Computed values

With DFT (r2SCAN), we obtain for CuGeAsSe (R3m, No. 160) a calculated band gap Eg of 0.0 eV.
With DFT (r2SCAN), we obtain for an isolated Ru solute atom in Sc3Hf5N8 (R-3m, No. 166) an E_sol(Ru) of 2.28 eV, an enthalpy of solution of Ru at saturation of 2.28 eV and a Ru solute misfit volume ΔV of -3.7 Å³.
Calculations on RbCuO2 (Cmcm) with r2SCAN+U yield an incompressibility of 38 GPa.
Calculations on Y3Si6N11 (P4bm) with r2SCAN, with faces that a learned potential relaxed and DFT didn't yield a 5 nm particle formation energy from slabs optimized with a machine learning potential rather than DFT of -1.312 eV per atom.